Simulation summary

According to r²SCAN+rVV10, SbAsO₄ [P2₁/m] has a modulus of rigidity of 22 GPa and a modulus of elasticity in tension of 55 GPa.